DFT results

compound; system; functional; remark; result
free-standing (100) slab of tetragonal (P42/nmc) HfO2 with 8 cation layers; orientation given for a 3.6 × 3.6 × 5.2 Å bulk cell, top and bottom each with 1 × (O exchanged for 2 F) per 37 Å²; r2SCAN+rVV10; "not checked against measurements; it may have no barrier to the lower form; only metastable"; "mean cation Bader charge QB in cation layer 1 from the surface, averaged over the upper and lower faces 2.65 e; mean cation Bader charge QB in cation layer 2 from the surface, averaged over the upper and lower faces 2.68 e; mean cation Bader charge QB in cation layer 3 from the surface, averaged over the upper and lower faces 2.67 e; mean cation Bader charge QB in cation layer 4 from the surface, averaged over the upper and lower faces 2.67 e"
free-standing rutile (P42/mnm) SnO2(110) slab with 4 cation layers; 2×1 cell of 43 Å² with 1 (O → 2 F) exchanges per face; r2SCAN+rVV10; not checked against measurements; "mean cation Bader charge QB in cation layer 1 from the surface, averaged over the upper and lower faces 2.59 e; mean cation Bader charge QB in cation layer 2 from the surface, averaged over the upper and lower faces 2.60 e"
free-standing rock-salt (Fm-3m) ZnO(110) slab with 10 cation layers; 2×2 lateral supercell (A = 51 Å²), top and bottom surfaces each carrying 3 HF; r2SCAN+rVV10; not checked against measurements; "mean cation Bader charge QB in cation layer 1 from the surface, averaged over the upper and lower faces 1.34 e; mean cation Bader charge QB in cation layer 2 from the surface, averaged over the upper and lower faces 1.34 e; mean cation Bader charge QB in cation layer 3 from the surface, averaged over the upper and lower faces 1.32 e; mean cation Bader charge QB in cation layer 4 from the surface, averaged over the upper and lower faces 1.32 e; mean cation Bader charge QB in cation layer 5 from the surface, averaged over the upper and lower faces 1.32 e"
a free-standing (112) film of 8 cation layers cut from tetragonal (P42/nmc) Hf0.5Zr0.5O2; indexed on a 3.6 × 3.6 × 5.2 Å cell, Hf and Zr in alternate planes, at -1.5% biaxial strain, bare; r2SCAN+rVV10; not checked against measurements; "mean cation Bader charge QB in cation layer 1 from the surface, averaged over the upper and lower faces 2.60 e; mean cation Bader charge QB in cation layer 2 from the surface, averaged over the upper and lower faces 2.64 e; mean cation Bader charge QB in cation layer 3 from the surface, averaged over the upper and lower faces 2.68 e; mean cation Bader charge QB in cation layer 4 from the surface, averaged over the upper and lower faces 2.67 e"